Calculated properties

Formula  Space group  Case  Method  Remark  Result
intermetallic ScCu₂Ga₄  #166  -  HSE12s  -  average volume per atom 16 Å³/atom
Ca₄Mg₂BiAsSb₂  #6  -  HSE06  -  computed energy gap 1.2 eV
intermetallic MnFe₂Rh  #139  -  PBEsol  doubtful: the run may have ended in a false, metastable or unconverged electronic or spin state  E_f 0.1 eV atom⁻¹
intermetallic Co₂NiRu₅  #139  -  SevenNet-0 (machine-learned potential)  -  K0 245 GPa
chromium monogermanide  #198  +1% (001) biaxial strain  MACE-MPA-0 (machine-learned potential)  -  strain energy 2.315 meV atom⁻¹; average in-plane stress (tensile positive) 2.669 GPa
Sc₂Zr₂SiGe₃As₄  #42  -  r²SCAN  -  computed energy gap 0.0 eV
HgSc₂SeTe₃  #1  -  HSE06  -  average volume per atom 36 Å³/atom
intermetallic VPt₂Al  #225  -  PBEsol  -  E_f -0.6 eV atom⁻¹
intermetallic BaLaIr  #156  -  PET-MAD-S 1.6 (machine-learned potential)  -  E_f -0.5 eV atom⁻¹
alpha-VIr  -  -  r²SCAN  -  largest Ir–ligand distance in the first coordination shell 2.915 Å
Cr3Co6In2Ga  Immm  -  PBEsol+DMFT  -  maximum PM-phase persistent d-shell moment 3.055 μB; maximum short-time (τ = 0) d-shell moment 3.416 μB
magnesium zinc mercury sulfide Mg₃Zn₂HgS₆  #156  -  PET-OMat-S (machine-learned potential)  -  K0 58 GPa
CdPbSe2  C2/m  -  r²SCAN  -  K0 57 GPa
GaAl2P3  I-4m2  -2% biaxial strain in the (001) plane  PBEsol  without LO-TO splitting  highest optical phonon frequency at Γ 464 cm^-1
TaAsO₅  #85  -  PBEsol  -  direction-averaged optical dielectric constant 4.446; directionally averaged long-wavelength refractive index 2.108
AlCl3  R-3  at 3 GPa  MACE-MPA-0+D3(BJ) (machine-learned potential)  without LO-TO splitting  highest optical phonon frequency at Γ 433 cm^-1